Within r2SCAN+rVV10, HfO₂:(Sc,Mo) in the polar Pca2₁ phase, on 12.5% and 6.25% of cation sites respectively (stress-free, one quasi-random Hf26Sc4Mo2O64 cell, uniform polarization reversal through the tetragonal structure) (remark: this method missed its lab check; the tetragonal structure is distorted; real films switch at far lower fields) is found to have an intrinsic coercive field from the path's steepest slope (forward) of 14.8 MV/cm and an intrinsic coercive field from the path's steepest slope (backward) of 12.7 MV/cm.